Relaxed structures from a DFT study of a neutral Bi atom on Ge's site in clean Ge(111)-2×2 with adatoms

They can include metastable forms and reference structures, such as a clean host or a free molecule. Learned potentials proposed many of the starting structures, and made any amorphous part.

A slab (BiGe122H12, net moment 1 μB), relaxed in r2SCAN+rVV10 with the first 36 atoms held:
135
Lattice="13.8573 0 0 6.9286 12.0007 0 0 0 30" pbc="T T F"
H 4.619 0 6
H 11.548 0 6
H 1.155 2 6
H 8.083 2 6
H 4.619 4 6
H 11.548 4 6
H 8.083 6 6
H 15.012 6 6
H 4.619 8.001 6
H 11.548 8.001 6
H 8.083 10.001 6
H 15.012 10.001 6
Ge 4.619 0 7.54
Ge 11.548 0 7.54
Ge 1.155 2 7.54
Ge 8.083 2 7.54
Ge 4.619 4 7.54
Ge 11.548 4 7.54
Ge 8.083 6 7.54
Ge 15.012 6 7.54
Ge 4.619 8.001 7.54
Ge 11.548 8.001 7.54
Ge 8.083 10.001 7.54
Ge 15.012 10.001 7.54
Ge 0 0 8.357
Ge 6.929 0 8.357
Ge 3.464 2 8.357
Ge 10.393 2 8.357
Ge 6.929 4 8.357
Ge 13.857 4 8.357
Ge 3.464 6 8.357
Ge 10.393 6 8.357
Ge 6.929 8.001 8.357
Ge 13.857 8.001 8.357
Ge 10.393 10.001 8.357
Ge 17.322 10.001 8.357
Ge 0.004 0.009 10.792
Ge 3.453 2.001 10.791
Ge 10.393 2.001 10.806
Ge 6.933 4.008 10.792
Ge 13.861 3.993 10.792
Ge 3.464 6.001 10.805
Ge 10.383 6 10.792
Ge 6.934 7.992 10.791
Ge 13.862 8.011 10.791
Ge 10.393 10.001 10.805
Ge 17.312 10.001 10.792
Ge 13.862 11.994 10.792
Ge 2.308 0.001 11.628
Ge 5.772 2 11.559
Ge 12.705 2 11.629
Ge 2.308 3.999 11.628
Ge 9.237 4.002 11.629
Ge 5.776 6 11.628
Ge 12.704 6.002 11.559
Ge 9.238 7.998 11.628
Ge 16.166 8.002 11.627
Ge 5.775 9.999 11.559
Ge 12.704 10.001 11.628
Ge 16.166 11.999 11.629
Ge 5.773 2 13.983
Ge 12.703 6.001 13.983
Ge 5.775 9.999 13.983
Ge 2.304 0.008 14.085
Ge 12.71 2 14.087
Ge 2.304 3.992 14.086
Ge 9.234 4.007 14.087
Ge 5.783 6 14.086
Ge 9.234 7.992 14.086
Ge 16.163 8.009 14.085
Ge 12.712 10.001 14.086
Ge 16.163 11.994 14.087
Ge 4.635 0.028 14.856
Ge 1.155 1.999 14.945
Ge 8.048 1.999 14.854
Ge 4.635 3.971 14.855
Ge 11.566 4.03 14.854
Ge 8.084 5.999 14.945
Ge 14.98 6 14.855
Ge 4.636 8.028 14.855
Ge 11.565 7.972 14.855
Ge 8.051 9.999 14.855
Ge 15.013 10 14.945
Ge 18.495 11.969 14.853
Ge 4.664 0.077 17.31
Ge 8.003 2.001 17.307
Ge 4.665 3.924 17.31
Ge 11.587 4.07 17.306
Ge 14.923 6 17.31
Ge 11.591 7.923 17.31
Ge 18.519 8.079 17.31
Ge 7.994 10.003 17.31
Ge 18.516 11.932 17.305
Ge 1.155 2.001 17.42
Ge 8.083 6.002 17.421
Ge 15.011 10.001 17.42
Ge 10.394 1.999 17.729
Ge 3.465 6 17.732
Ge 10.393 9.999 17.732
Ge 13.858 0.006 18.268
Ge 3.459 2 18.27
Ge 6.933 4.004 18.268
Ge 13.858 3.995 18.267
Ge 10.388 5.998 18.268
Ge 6.931 7.997 18.269
Ge 13.86 8.005 18.27
Ge 17.316 10.003 18.268
Ge 13.861 11.997 18.268
Ge 10.386 2.01 20.135
Ge 17.314 6.011 20.126
Ge 10.387 10.014 20.127
Ge 6.841 0.142 20.771
Ge 3.634 2.007 20.774
Ge 6.837 3.866 20.772
Ge 13.778 4.147 20.771
Ge 10.555 6.012 20.771
Ge 13.766 7.856 20.773
Ge 6.841 8.152 20.772
Ge 17.484 10.003 20.771
Ge 20.703 11.862 20.771
Ge 9.292 0.099 21.272
Ge 12.589 2.003 21.272
Ge 9.289 3.913 21.275
Ge 2.365 4.097 21.29
Ge 5.662 6.007 21.29
Ge 16.214 7.913 21.294
Ge 9.288 8.101 21.29
Ge 12.591 10 21.29
Ge 9.29 11.916 21.295
Ge 5.779 2.002 22.025
Ge 12.698 5.997 22.025
Ge 19.627 10.008 22.025
Ge 17.32 6.004 22.722
Ge 10.391 10.003 22.722
Bi 10.391 2.004 23.145

A slab (BiGe122H12, net moment 1 μB), relaxed in r2SCAN+rVV10 with the first 36 atoms held:
135
Lattice="13.8573 0 0 6.9286 12.0007 0 0 0 30" pbc="T T F"
H 4.619 0 6
H 11.548 0 6
H 1.155 2 6
H 8.083 2 6
H 4.619 4 6
H 11.548 4 6
H 8.083 6 6
H 15.012 6 6
H 4.619 8.001 6
H 11.548 8.001 6
H 8.083 10.001 6
H 15.012 10.001 6
Ge 4.619 0 7.54
Ge 11.548 0 7.54
Ge 1.155 2 7.54
Ge 8.083 2 7.54
Ge 4.619 4 7.54
Ge 11.548 4 7.54
Ge 8.083 6 7.54
Ge 15.012 6 7.54
Ge 4.619 8.001 7.54
Ge 11.548 8.001 7.54
Ge 8.083 10.001 7.54
Ge 15.012 10.001 7.54
Ge 0 0 8.357
Ge 6.929 0 8.357
Ge 3.464 2 8.357
Ge 10.393 2 8.357
Ge 6.929 4 8.357
Ge 13.857 4 8.357
Ge 3.464 6 8.357
Ge 10.393 6 8.357
Ge 6.929 8.001 8.357
Ge 13.857 8.001 8.357
Ge 10.393 10.001 8.357
Ge 17.322 10.001 8.357
Ge 13.862 0.01 10.792
Ge 3.458 2.001 10.792
Ge 10.393 2 10.805
Ge 6.936 4.008 10.791
Ge 13.859 3.992 10.79
Ge 3.464 6.001 10.804
Ge 10.383 5.998 10.791
Ge 6.93 7.998 10.793
Ge 13.859 8.007 10.792
Ge 10.393 10.002 10.804
Ge 17.31 10.002 10.792
Ge 13.863 11.995 10.79
Ge 2.31 0.003 11.627
Ge 9.238 -0.001 11.63
Ge 5.778 2 11.565
Ge 12.703 2 11.63
Ge 9.239 3.999 11.631
Ge 16.164 3.999 11.622
Ge 5.777 6 11.621
Ge 12.7 5.997 11.565
Ge 9.237 7.997 11.621
Ge 16.164 8.001 11.627
Ge 12.705 10.002 11.622
Ge 19.628 10.006 11.568
Ge 5.785 2.001 13.992
Ge 12.696 5.991 13.992
Ge 19.623 10.015 13.996
Ge 2.308 0.011 14.084
Ge 12.709 2.001 14.088
Ge 9.236 4.003 14.091
Ge 16.158 3.993 14.077
Ge 5.784 5.999 14.075
Ge 9.234 7.991 14.075
Ge 16.158 8.007 14.084
Ge 12.713 10.004 14.077
Ge 16.163 11.995 14.088
Ge 4.631 3.972 14.841
Ge 4.636 8.025 14.841
Ge 11.566 7.977 14.841
Ge 8.053 9.998 14.841
Ge 4.64 0.029 14.856
Ge 1.154 2.001 14.942
Ge 8.06 1.997 14.877
Ge 11.562 4.019 14.877
Ge 8.085 5.998 14.937
Ge 14.976 5.997 14.856
Ge 15.011 10.002 14.942
Ge 18.485 11.986 14.882
Ge 4.67 0.076 17.312
Ge 8.012 1.992 17.333
Ge 4.652 3.923 17.291
Ge 11.591 4.058 17.333
Ge 14.921 5.994 17.311
Ge 11.598 7.933 17.291
Ge 4.664 8.072 17.289
Ge 7.999 9.997 17.289
Ge 18.503 11.954 17.339
Ge 1.153 2 17.416
Ge 8.081 6.005 17.411
Ge 15.013 10.002 17.416
Ge 3.465 5.999 17.723
Ge 10.393 10 17.724
Ge 10.385 2.015 17.887
Ge 6.92 4.003 18.233
Ge 10.394 6.009 18.233
Ge 17.322 9.99 18.244
Ge 6.937 11.995 18.245
Ge 3.458 1.998 18.263
Ge 13.862 3.989 18.286
Ge 6.93 7.998 18.252
Ge 13.862 8.005 18.263
Ge 13.864 11.991 18.286
Ge 17.268 6.02 20.117
Ge 10.403 10.058 20.117
Ge 10.401 1.985 20.296
Ge 6.675 3.868 20.699
Ge 10.634 6.154 20.699
Ge 17.496 9.977 20.727
Ge 6.862 11.838 20.728
Ge 6.866 0.141 20.792
Ge 3.61 2.011 20.767
Ge 13.766 4.125 20.792
Ge 13.775 7.879 20.767
Ge 6.841 8.152 20.751
Ge 16.212 4.102 21.294
Ge 5.617 6.029 21.279
Ge 16.209 7.925 21.284
Ge 9.292 8.151 21.279
Ge 12.592 10.013 21.295
Ge 9.283 11.927 21.284
Ge 9.309 0.013 21.353
Ge 12.655 1.945 21.352
Bi 9.227 4.019 21.798
Ge 5.747 1.997 22.022
Ge 12.718 6.022 22.022
Ge 19.628 10.006 21.998
Ge 17.304 6.018 22.722
Ge 10.386 10.024 22.722
Ge 10.613 1.62 22.966

A slab (BiGe122H12, net moment 1 μB), relaxed in r2SCAN+rVV10 with the first 36 atoms held:
135
Lattice="13.8573 0 0 6.9286 12.0007 0 0 0 30" pbc="T T F"
H 4.619 0 6
H 11.548 0 6
H 1.155 2 6
H 8.083 2 6
H 4.619 4 6
H 11.548 4 6
H 8.083 6 6
H 15.012 6 6
H 4.619 8.001 6
H 11.548 8.001 6
H 8.083 10.001 6
H 15.012 10.001 6
Ge 4.619 0 7.54
Ge 11.548 0 7.54
Ge 1.155 2 7.54
Ge 8.083 2 7.54
Ge 4.619 4 7.54
Ge 11.548 4 7.54
Ge 8.083 6 7.54
Ge 15.012 6 7.54
Ge 4.619 8.001 7.54
Ge 11.548 8.001 7.54
Ge 8.083 10.001 7.54
Ge 15.012 10.001 7.54
Ge 0 0 8.357
Ge 6.929 0 8.357
Ge 3.464 2 8.357
Ge 10.393 2 8.357
Ge 6.929 4 8.357
Ge 13.857 4 8.357
Ge 3.464 6 8.357
Ge 10.393 6 8.357
Ge 6.929 8.001 8.357
Ge 13.857 8.001 8.357
Ge 10.393 10.001 8.357
Ge 17.322 10.001 8.357
Ge 0.004 0.009 10.791
Ge 3.454 2.002 10.791
Ge 10.393 2 10.805
Ge 6.932 4.01 10.791
Ge 13.862 3.993 10.792
Ge 3.464 6.001 10.805
Ge 10.383 6.001 10.791
Ge 6.932 7.993 10.792
Ge 13.862 8.009 10.792
Ge 10.393 10.001 10.805
Ge 17.312 10 10.792
Ge 13.862 11.993 10.791
Ge 2.309 0.002 11.626
Ge 5.774 1.999 11.558
Ge 12.705 2 11.627
Ge 2.309 3.999 11.629
Ge 9.237 4.002 11.626
Ge 5.775 6.001 11.629
Ge 12.702 6 11.561
Ge 9.237 7.999 11.627
Ge 16.167 8.001 11.629
Ge 5.774 10.001 11.561
Ge 12.705 10 11.627
Ge 16.166 11.998 11.627
Ge 5.772 2.003 13.983
Ge 12.706 6 13.986
Ge 5.773 9.997 13.986
Ge 2.303 0.008 14.083
Ge 12.711 1.999 14.085
Ge 9.235 4.01 14.083
Ge 16.162 3.995 14.087
Ge 5.78 6.002 14.087
Ge 9.235 7.993 14.085
Ge 16.165 8.004 14.086
Ge 12.713 9.999 14.085
Ge 16.163 11.991 14.085
Ge 4.636 0.028 14.848
Ge 8.051 2 14.848
Ge 1.155 2.001 14.942
Ge 4.636 3.97 14.857
Ge 11.564 4.027 14.854
Ge 8.083 6 14.942
Ge 14.979 5.999 14.864
Ge 4.637 8.029 14.864
Ge 11.565 7.971 14.856
Ge 8.052 10 14.855
Ge 15.015 9.995 14.943
Ge 18.494 11.971 14.856
Ge 4.654 0.07 17.303
Ge 8.005 2.005 17.303
Ge 4.649 3.948 17.306
Ge 11.598 4.077 17.309
Ge 14.938 5.999 17.313
Ge 11.599 7.922 17.311
Ge 4.657 8.064 17.313
Ge 7.992 9.996 17.309
Ge 18.519 11.916 17.311
Ge 15.003 2.003 17.417
Ge 8.085 6.01 17.417
Ge 15.021 9.985 17.418
Ge 10.402 1.998 17.729
Ge 10.391 9.992 17.729
Ge 17.319 6.005 17.798
Ge 3.459 2.005 18.24
Ge 6.927 4.007 18.24
Ge 13.863 11.991 18.223
Ge 0.004 0.002 18.266
Ge 13.862 4 18.277
Ge 10.389 5.998 18.266
Ge 6.926 7.996 18.277
Ge 13.864 7.996 18.28
Ge 17.322 9.993 18.28
Ge 10.408 2.004 20.126
Ge 10.383 9.99 20.126
Ge 17.316 6.01 20.184
Ge 3.432 2.032 20.732
Ge 6.917 4.044 20.732
Ge 13.866 11.985 20.715
Ge 13.78 4.154 20.777
Ge 10.585 6.024 20.768
Ge 13.816 7.824 20.781
Ge 6.835 8.144 20.777
Ge 17.496 9.948 20.781
Ge 20.67 11.847 20.768
Ge 9.355 0.065 21.293
Ge 12.606 2.007 21.289
Ge 9.336 3.926 21.294
Ge 9.281 8.088 21.289
Ge 12.588 9.933 21.294
Ge 9.254 11.879 21.295
Ge 16.197 4.161 21.4
Ge 5.62 6.055 21.4
Ge 16.239 7.876 21.399
Ge 12.709 5.996 22.031
Ge 5.774 9.993 22.031
Bi 5.774 2 22.097
Ge 10.405 2 22.736
Ge 10.388 9.99 22.737
Ge 17.315 6.012 22.962

A slab (BiGe122H12, net moment 1 μB), relaxed in r2SCAN+rVV10 with the first 36 atoms held:
135
Lattice="13.8573 0 0 6.9286 12.0007 0 0 0 30" pbc="T T F"
H 4.619 0 6
H 11.548 0 6
H 1.155 2 6
H 8.083 2 6
H 4.619 4 6
H 11.548 4 6
H 8.083 6 6
H 15.012 6 6
H 4.619 8.001 6
H 11.548 8.001 6
H 8.083 10.001 6
H 15.012 10.001 6
Ge 4.619 0 7.54
Ge 11.548 0 7.54
Ge 1.155 2 7.54
Ge 8.083 2 7.54
Ge 4.619 4 7.54
Ge 11.548 4 7.54
Ge 8.083 6 7.54
Ge 15.012 6 7.54
Ge 4.619 8.001 7.54
Ge 11.548 8.001 7.54
Ge 8.083 10.001 7.54
Ge 15.012 10.001 7.54
Ge 0 0 8.357
Ge 6.929 0 8.357
Ge 3.464 2 8.357
Ge 10.393 2 8.357
Ge 6.929 4 8.357
Ge 13.857 4 8.357
Ge 3.464 6 8.357
Ge 10.393 6 8.357
Ge 6.929 8.001 8.357
Ge 13.857 8.001 8.357
Ge 10.393 10.001 8.357
Ge 17.322 10.001 8.357
Ge 0.005 0.008 10.792
Ge 3.448 2.001 10.789
Ge 10.393 2.001 10.806
Ge 6.932 4.01 10.792
Ge 13.862 3.994 10.792
Ge 3.464 6.001 10.806
Ge 10.383 6.002 10.792
Ge 6.936 7.988 10.789
Ge 13.865 8.015 10.789
Ge 10.393 10.001 10.806
Ge 17.312 10 10.792
Ge 13.86 11.993 10.792
Ge 2.309 0 11.632
Ge 5.766 2 11.55
Ge 12.705 2 11.63
Ge 2.309 4 11.632
Ge 9.237 4.002 11.629
Ge 5.775 6 11.633
Ge 12.706 6.007 11.55
Ge 9.238 8 11.632
Ge 16.167 8.001 11.632
Ge 5.778 9.994 11.55
Ge 12.703 10.001 11.632
Ge 16.166 11.999 11.63
Ge 5.757 2 13.97
Ge 12.712 6.015 13.97
Ge 5.783 9.985 13.971
Ge 2.306 0.006 14.092
Ge 12.712 2 14.088
Ge 2.306 3.994 14.092
Ge 9.234 4.008 14.087
Ge 5.781 6 14.092
Ge 9.235 7.994 14.092
Ge 16.164 8.007 14.092
Ge 12.71 10.001 14.092
Ge 16.162 11.992 14.088
Ge 8.028 1.999 14.836
Ge 11.576 4.047 14.836
Ge 18.505 11.951 14.837
Ge 4.637 0.028 14.865
Ge 1.156 1.999 14.948
Ge 4.637 3.97 14.866
Ge 8.084 6 14.948
Ge 14.979 5.999 14.865
Ge 4.636 8.029 14.865
Ge 11.565 7.97 14.865
Ge 8.051 10 14.865
Ge 15.012 9.999 14.948
Ge 4.672 0.078 17.324
Ge 7.964 2 17.288
Ge 4.672 3.922 17.324
Ge 11.608 4.104 17.288
Ge 14.918 5.994 17.324
Ge 11.589 7.916 17.324
Ge 18.517 8.085 17.324
Ge 7.99 10.008 17.324
Ge 18.536 11.897 17.289
Ge 1.161 2 17.424
Ge 8.081 6.005 17.424
Ge 15.009 9.995 17.424
Ge 10.394 1.999 17.463
Ge 3.465 5.999 17.741
Ge 10.394 9.999 17.741
Ge 13.865 0.017 18.297
Ge 3.463 1.999 18.282
Ge 6.941 4.014 18.296
Ge 13.865 3.982 18.296
Ge 10.375 5.997 18.296
Ge 6.93 7.998 18.281
Ge 13.859 8.001 18.282
Ge 17.303 10.002 18.297
Ge 13.869 11.984 18.296
Bi 10.388 2.008 20.122
Ge 17.315 6.009 20.134
Ge 10.389 10.011 20.134
Ge 6.844 0.132 20.806
Ge 3.633 2.006 20.784
Ge 6.84 3.873 20.806
Ge 13.785 4.14 20.806
Ge 10.547 6.014 20.805
Ge 13.769 7.858 20.784
Ge 6.844 8.148 20.783
Ge 17.476 9.997 20.807
Ge 6.855 11.865 20.807
Ge 2.371 4.098 21.302
Ge 5.657 6.008 21.299
Ge 16.215 7.904 21.305
Ge 9.29 8.105 21.299
Ge 12.587 9.996 21.301
Ge 9.298 11.911 21.305
Ge 9.238 0.001 21.574
Ge 12.702 2.001 21.574
Ge 9.234 4.007 21.578
Ge 5.771 2.001 22.039
Ge 12.704 6.003 22.038
Ge 5.776 9.997 22.039
Ge 3.464 6.002 22.731
Ge 10.392 10.001 22.731
Ge 10.392 2.003 23.042

A slab (BiGe122H12, net moment 1 μB), relaxed in r2SCAN+rVV10 with the first 36 atoms held:
135
Lattice="13.8573 0 0 6.9286 12.0007 0 0 0 30" pbc="T T F"
H 4.619 0 6
H 11.548 0 6
H 1.155 2 6
H 8.083 2 6
H 4.619 4 6
H 11.548 4 6
H 8.083 6 6
H 15.012 6 6
H 4.619 8.001 6
H 11.548 8.001 6
H 8.083 10.001 6
H 15.012 10.001 6
Ge 4.619 0 7.54
Ge 11.548 0 7.54
Ge 1.155 2 7.54
Ge 8.083 2 7.54
Ge 4.619 4 7.54
Ge 11.548 4 7.54
Ge 8.083 6 7.54
Ge 15.012 6 7.54
Ge 4.619 8.001 7.54
Ge 11.548 8.001 7.54
Ge 8.083 10.001 7.54
Ge 15.012 10.001 7.54
Ge 0 0 8.357
Ge 6.929 0 8.357
Ge 3.464 2 8.357
Ge 10.393 2 8.357
Ge 6.929 4 8.357
Ge 13.857 4 8.357
Ge 3.464 6 8.357
Ge 10.393 6 8.357
Ge 6.929 8.001 8.357
Ge 13.857 8.001 8.357
Ge 10.393 10.001 8.357
Ge 17.322 10.001 8.357
Ge 0.004 0.009 10.792
Ge 3.455 2.001 10.792
Ge 10.393 2.001 10.806
Ge 6.932 4.01 10.792
Ge 13.86 3.993 10.791
Ge 3.464 6.002 10.805
Ge 10.384 6.001 10.791
Ge 6.932 7.993 10.791
Ge 13.862 8.009 10.793
Ge 10.394 10.002 10.804
Ge 17.313 9.999 10.791
Ge 13.861 11.993 10.791
Ge 2.309 0.002 11.628
Ge 5.775 1.999 11.561
Ge 12.705 2 11.63
Ge 9.237 4.002 11.627
Ge 16.164 3.999 11.624
Ge 5.775 6.001 11.631
Ge 12.702 6 11.562
Ge 9.237 8 11.623
Ge 16.166 8.002 11.631
Ge 5.774 10.002 11.561
Ge 12.705 10 11.629
Ge 16.167 11.997 11.623
Ge 5.773 2.002 13.986
Ge 12.706 6 13.987
Ge 5.773 9.998 13.986
Ge 2.305 0.008 14.086
Ge 12.714 2 14.089
Ge 9.237 4.009 14.086
Ge 16.156 3.995 14.079
Ge 5.779 6.003 14.089
Ge 9.237 7.997 14.078
Ge 16.163 8.006 14.09
Ge 12.712 10.001 14.088
Ge 16.166 11.986 14.079
Ge 8.057 1.994 14.842
Ge 4.627 3.971 14.848
Ge 4.636 0.028 14.856
Ge 1.159 2.001 14.948
Ge 11.566 4.027 14.859
Ge 8.086 6.006 14.936
Ge 14.979 6 14.864
Ge 4.636 8.031 14.866
Ge 11.564 7.97 14.855
Ge 8.052 9.999 14.854
Ge 15.013 9.999 14.948
Ge 18.493 11.971 14.856
Ge 4.656 0.076 17.312
Ge 8.014 1.976 17.296
Ge 4.62 3.938 17.295
Ge 11.603 4.076 17.316
Ge 14.941 6.001 17.313
Ge 11.597 7.923 17.309
Ge 18.509 8.068 17.316
Ge 7.995 9.994 17.308
Ge 18.519 11.917 17.311
Ge 1.157 2.004 17.424
Ge 8.097 6.03 17.413
Ge 15.015 9.995 17.424
Ge 10.408 1.997 17.744
Ge 10.394 9.995 17.733
Ge 17.32 6.009 17.808
Ge 6.925 4.006 18.135
Ge 0.007 0.001 18.258
Ge 3.46 1.998 18.284
Ge 13.87 4 18.279
Ge 10.397 5.996 18.276
Ge 6.919 8.001 18.284
Ge 13.861 7.999 18.272
Ge 17.317 9.998 18.282
Ge 13.854 11.989 18.265
Ge 10.432 2.002 20.146
Ge 10.378 9.99 20.129
Ge 17.293 6.035 20.197
Ge 6.844 0.092 20.771
Ge 3.568 2.012 20.791
Ge 13.814 4.15 20.779
Ge 10.617 6.055 20.777
Ge 13.795 7.852 20.769
Ge 6.844 8.191 20.784
Ge 17.47 9.978 20.785
Ge 6.842 11.848 20.756
Bi 6.82 3.894 20.895
Ge 9.304 0.088 21.282
Ge 12.651 1.995 21.277
Ge 9.285 8.099 21.327
Ge 12.588 9.959 21.279
Ge 9.272 11.895 21.284
Ge 9.508 3.911 21.425
Ge 16.238 4.142 21.395
Ge 16.201 7.906 21.385
Ge 5.504 6.217 21.529
Ge 12.745 6.005 22.035
Ge 19.618 10.032 22.033
Ge 5.633 1.76 22.149
Ge 10.4 10.014 22.73
Ge 10.502 1.92 22.765
Ge 17.182 6.064 23.005

A slab (BiGe122H12, net moment 1 μB), relaxed in r2SCAN+rVV10 with the first 36 atoms held:
135
Lattice="13.8573 0 0 6.9286 12.0007 0 0 0 30" pbc="T T F"
H 4.619 0 6
H 11.548 0 6
H 1.155 2 6
H 8.083 2 6
H 4.619 4 6
H 11.548 4 6
H 8.083 6 6
H 15.012 6 6
H 4.619 8.001 6
H 11.548 8.001 6
H 8.083 10.001 6
H 15.012 10.001 6
Ge 4.619 0 7.54
Ge 11.548 0 7.54
Ge 1.155 2 7.54
Ge 8.083 2 7.54
Ge 4.619 4 7.54
Ge 11.548 4 7.54
Ge 8.083 6 7.54
Ge 15.012 6 7.54
Ge 4.619 8.001 7.54
Ge 11.548 8.001 7.54
Ge 8.083 10.001 7.54
Ge 15.012 10.001 7.54
Ge 0 0 8.357
Ge 6.929 0 8.357
Ge 3.464 2 8.357
Ge 10.393 2 8.357
Ge 6.929 4 8.357
Ge 13.857 4 8.357
Ge 3.464 6 8.357
Ge 10.393 6 8.357
Ge 6.929 8.001 8.357
Ge 13.857 8.001 8.357
Ge 10.393 10.001 8.357
Ge 17.322 10.001 8.357
Ge 0.004 0.009 10.793
Ge 3.445 2.001 10.787
Ge 10.393 2.001 10.808
Ge 6.933 4.009 10.793
Ge 13.861 3.993 10.793
Ge 3.464 6.001 10.806
Ge 10.383 6.001 10.793
Ge 6.938 7.985 10.787
Ge 13.866 8.018 10.787
Ge 10.393 10.001 10.806
Ge 17.312 10.001 10.793
Ge 13.861 11.994 10.793
Ge 5.762 2 11.543
Ge 12.708 6.011 11.543
Ge 5.78 9.991 11.544
Ge 2.308 0 11.632
Ge 9.238 0 11.637
Ge 12.703 2 11.637
Ge 9.238 4 11.636
Ge 16.165 4 11.632
Ge 5.775 5.999 11.632
Ge 9.239 7.998 11.632
Ge 16.168 8.002 11.632
Ge 12.704 10.002 11.632
Ge 5.748 2 13.961
Ge 12.716 6.022 13.961
Ge 5.787 9.978 13.961
Ge 2.305 0.004 14.091
Ge 12.718 2 14.1
Ge 9.231 4.013 14.1
Ge 16.162 3.996 14.092
Ge 5.78 5.998 14.092
Ge 9.237 7.994 14.092
Ge 16.166 8.007 14.091
Ge 12.709 10.003 14.092
Ge 16.159 11.987 14.1
Ge 8.018 1.999 14.832
Ge 11.581 4.056 14.832
Ge 18.51 11.943 14.833
Ge 4.634 0.028 14.866
Ge 4.634 3.97 14.867
Ge 14.98 6.002 14.867
Ge 4.637 8.027 14.867
Ge 11.566 7.973 14.867
Ge 8.051 9.998 14.867
Ge 1.162 1.999 14.953
Ge 8.081 6.005 14.953
Ge 15.009 9.994 14.953
Ge 4.643 0.074 17.324
Ge 7.752 2 17.271
Ge 4.643 3.927 17.325
Ge 11.713 4.287 17.271
Ge 14.935 6.016 17.324
Ge 11.6 7.943 17.325
Ge 4.671 8.059 17.325
Ge 8.007 9.985 17.325
Ge 18.641 11.715 17.273
Ge 1.154 1.999 17.427
Ge 8.084 5.999 17.427
Ge 15.013 10.001 17.427
Bi 10.393 2 17.683
Ge 3.465 5.999 17.751
Ge 10.394 10 17.75
Ge 3.452 2 18.293
Ge 6.89 4.044 18.325
Ge 13.916 4.01 18.324
Ge 10.375 6.056 18.325
Ge 6.936 7.988 18.292
Ge 13.864 8.011 18.293
Ge 17.303 9.944 18.326
Ge 6.987 11.989 18.326
Ge 13.819 11.955 18.324
Ge 17.316 6.011 20.143
Ge 10.387 10.011 20.143
Ge 10.388 2.009 20.308
Ge 6.872 0.148 20.828
Ge 3.629 2.006 20.795
Ge 6.868 3.857 20.83
Ge 13.758 4.123 20.829
Ge 10.548 5.982 20.83
Ge 13.77 7.861 20.795
Ge 6.846 8.144 20.795
Ge 17.476 10.031 20.831
Ge 20.682 11.882 20.83
Ge 16.214 4.096 21.31
Ge 5.667 5.996 21.31
Ge 16.22 7.919 21.314
Ge 9.295 8.091 21.31
Ge 12.596 10.008 21.31
Ge 9.282 11.914 21.314
Ge 9.304 0.116 21.451
Ge 12.569 2.001 21.451
Ge 9.3 3.894 21.455
Ge 5.766 2 22.049
Ge 12.707 6.007 22.049
Ge 5.778 9.993 22.05
Ge 17.32 6.002 22.735
Ge 10.392 10.002 22.735
Ge 10.392 2.003 23.035
